Computed values

## trigonal ZnBeO2 (P3m1, No. 156), substitutional Li on the Zn site, 1 in every 9 substituted
mBJ results
net spin moment of the cell: 1 μB
largest spin moment on one atom: 0.130 μB

## Sn3PtSe8 (C2/m)
PBE0@PBE results
calculated band gap: 1.5 eV

## (100) beta-gallia surface, slab thickness = 17.9 Å
RPBE results
ionization potential: 6.9 eV

## (10-10) trigonal MoTiN2 surface (P-3m1, No. 164), slab thickness = 4.9 Å
DFT-PBEsol results
density of states within about 0.2 eV of the Fermi level: 0.523 states/eV per atom